Computed values

With DD-r2SCANH, we obtain for C18H14O2Se2 (P-1, triclinic) (biaxially strained by -1.5% in the (010) plane) (remark: doubtful: the k-mesh, or the interpolation on it, may be too coarse) a calculated smallest direct gap of 1.548 eV.
Calculations on CaGaIn (P63/mmc, hexagonal) with SevenNet-l3i5 (machine-learned potential) yield a bulk modulus of 39 GPa.
Calculations on WSn2S4Se2 (P-6m2, hexagonal) with r2SCAN+D3(BJ) yield a density of 5.765 g/cm³, a mean distance to the nearest neighbour of 2.574 Å, a lattice constant a of 3.483 Å, a lattice constant c of 19.40 Å and a mean distance from the Sn site to its 6 nearest neighbours of 2.576 Å.
With DFT (PBEsol), we obtain for Hf3CdC2 (P63/mmc, hexagonal) (biaxially strained by +1.6% in the (11-20) plane) a volume of 16 Å³/atom.